With rev-vdW-DF2, we obtain for W(C2H5)F2(ads) → WF2(ads) + C2H5(ads) on W(110) a dTS(W-C), breaking bond of 2.74 Å, a magnitude of the imaginary frequency at the transition state in the rigid-slab approximation of 133 cm-1, a q_Bader(ads) at the TS of -0.81 e and a ZPE correction to the forward barrier of -0.05 eV.